Li4Ge4TaNb3O20 in Pm by PBE → mean distance from Nb to its 5 nearest neighbours 1.960 Å, mean distance from Ta to its 5 nearest neighbours 1.966 Å